DFT (r2SCAN) predicts that GaTaMoO$_6$ (P4$_2$nm, #102) has a shear modulus G of 120 GPa and an elastic modulus of 310 GPa.
r2SCAN+U predicts that Rh$_2$WO$_6$ (P4$_2$/mnm, #136) has a shear modulus G of 92 GPa and an elastic modulus of 246 GPa.
r2SCAN+rVV10 gives Pa$_2$SbAs (R-3m, #166) a shear modulus G of 50 GPa and an elastic modulus of 129 GPa.
r2SCAN+rVV10 predicts that Cu4Mn13Al11Te32 (P-4) has a shear modulus G of 15 GPa and an elastic modulus of 40 GPa.
DFT (r2SCAN) gives RbTaN$_2$ (Pna2$_1$, #33) a shear modulus G of 28 GPa and an elastic modulus of 71 GPa.
DFT (r2SCAN) gives In$_{16}$O$_{17}$ (Amm2, #38) a shear modulus G of 34 GPa and an elastic modulus of 90 GPa.
r2SCAN+rVV10 gives K$_2$Te$_2$ (Pbam, #55) a shear modulus G of 11 GPa and an elastic modulus of 27 GPa.
r2SCAN+rVV10 gives AgMgBe$_2$AlTe$_5$ (P1, #1) a shear modulus G of 23 GPa and an elastic modulus of 60 GPa.
DFT (r2SCAN) predicts that ScAlF$_6$ (R-3, #148) has a shear modulus G of 39 GPa and an elastic modulus of 73 GPa.
r2SCAN+rVV10 gives BaCa$_4$Se$_5$ (R-3m, #166) a shear modulus G of 33 GPa and an elastic modulus of 81 GPa.
r2SCAN+rVV10 predicts that half-Heusler LiInSi has a shear modulus G of 31 GPa and an elastic modulus of 78 GPa.
DFT (r2SCAN) predicts that A15 Nb3Ga (Pm-3n) has a shear modulus G of 42 GPa and an elastic modulus of 116 GPa.
DFT (r2SCAN) gives WB3As5 (P63mc) a shear modulus G of 108 GPa and an elastic modulus of 254 GPa.
DFT (r2SCAN) gives Al$_2$H$_3$F$_3$ (P1, #1) a shear modulus G of 53 GPa and an elastic modulus of 109 GPa.
DFT (r2SCAN) predicts that CrB-type YGe has a shear modulus G of 60 GPa and an elastic modulus of 145 GPa.
DFT (r2SCAN) predicts that Ag2 Al1 Mg4 S8 Sc1 (No. 65) has a shear modulus G of 42 GPa and an elastic modulus of 108 GPa.
r2SCAN+rVV10 gives ZnCo$_2$S$_3$ (I-4m2, #119) a shear modulus G of 35 GPa and an elastic modulus of 91 GPa.
r2SCAN+rVV10 gives CsPbF3 (R3c) a shear modulus G of 7 GPa and an elastic modulus of 20 GPa.
DFT (r2SCAN) predicts that RuRh$_3$Al$_4$ (Im-3m, #229) has a shear modulus G of 129 GPa and an elastic modulus of 324 GPa.
r2SCAN+rVV10 predicts that Li3ScMo2Ir6 (P-3m1) has a shear modulus G of 98 GPa and an elastic modulus of 256 GPa.
r2SCAN+rVV10 predicts that Ag$_3$AuGa$_4$Te$_8$ (P-4, #81) has a shear modulus G of 18 GPa and an elastic modulus of 49 GPa.
DFT (r2SCAN) predicts that CoSbTe (Pmn21) has a shear modulus G of 72 GPa and an elastic modulus of 174 GPa.
DFT (r2SCAN) gives LiPtAsO$_5$ (P-1, #2) a shear modulus G of 42 GPa and an elastic modulus of 107 GPa.
DFT (r2SCAN) gives Ba$_2$BiZnO$_6$ (Fm-3m, #225) a shear modulus G of 42 GPa and an elastic modulus of 112 GPa.
r2SCAN+rVV10 gives Cu$_2$WS$_4$ (P-42c, #112) a shear modulus G of 17 GPa and an elastic modulus of 43 GPa.
DFT (r2SCAN) predicts that B6 Sc2 Zn1 (Cmmm) has a shear modulus G of 152 GPa and an elastic modulus of 359 GPa.
r2SCAN+rVV10 predicts that BiPtSe (P2$_1$3, #198) has a shear modulus G of 37 GPa and an elastic modulus of 101 GPa.
r2SCAN+rVV10 gives Zr$_2$Co$_2$SnTe (R3m, #160) a shear modulus G of 83 GPa and an elastic modulus of 208 GPa.
DFT (r2SCAN) gives AuCdIn (R-3m, #166) a shear modulus G of 17 GPa and an elastic modulus of 47 GPa.
r2SCAN+rVV10 gives LaAcO$_2$Te (I4mm, #107) a shear modulus G of 36 GPa and an elastic modulus of 93 GPa.
r2SCAN+D4 gives Sb1 Si1 Te3 (R-3) a shear modulus G of 13 GPa and an elastic modulus of 33 GPa.
DFT (r2SCAN) predicts that AlSb (P6$_3$mc, #186) has a shear modulus G of 32 GPa and an elastic modulus of 81 GPa. In the lab, AlSb (F-43m) shows a shear modulus of 33 GPa (polycrystal, 298 K) and a Young's modulus of 83 GPa (polycrystal, 298 K).